Computed values

| Formula | Space group | System | Theory | Result |
|---|---|---|---|---|
| GaAlSb2 | P-4m2 | -3% biaxial strain in the (001) plane, other dimensions held | PET-OMAD-S (machine-learned potential) | energy relative to the unstrained cell 19.44 meV/atom; mean in-plane stress, positive in tension -3.821 GPa |
| MoO3 | - | sheet, +1% biaxial strain in its plane | DFT (PBEsol) | energy relative to the unstrained cell 1.562 meV/atom; mean in-plane stress, positive in tension 1.596 N/m |
| Mo₃InTe₃ | P6₃/m, No. 176 | (11-20) in-plane biaxial strain of +1% | DFT (PBEsol) | energy relative to the unstrained cell 1.871 meV/atom; mean in-plane stress, positive in tension 1.279 GPa |
| TaVNbCN₂ | Amm2, No. 38 | (010) in-plane biaxial strain of +1.5% | PET-OMat-S (machine-learned potential) | energy relative to the unstrained cell 8.144 meV/atom; mean in-plane stress, positive in tension 7.742 GPa |
| Cd₃SSeTe | P3m1, No. 156 | (0001) in-plane biaxial strain of -1.5% | DFT (PBEsol) | energy relative to the unstrained cell 3.741 meV/atom; mean in-plane stress, positive in tension -1.261 GPa |
| half-Heusler HfNiSn | - | uniaxial strain ε = -4.5% along [111] | DFT-LDA | energy relative to the unstrained cell 25.53 meV/atom; uniaxial stress, positive in tension -9.932 GPa |
| Sr3Ca3Au2Hg2 | Amm2 | +2% biaxial strain in the (001) plane | PET-OMAD-S (machine-learned potential) | energy relative to the unstrained cell 3.779 meV/atom; mean in-plane stress, positive in tension 0.993 GPa |
| Ta₅N₆ | P6₃/mcm, No. 193 | uniaxial strain ε = +0.8% along [11-20] | PET-OMat-S (machine-learned potential) | energy relative to the unstrained cell 0.843 meV/atom; uniaxial stress, positive in tension 3.133 GPa |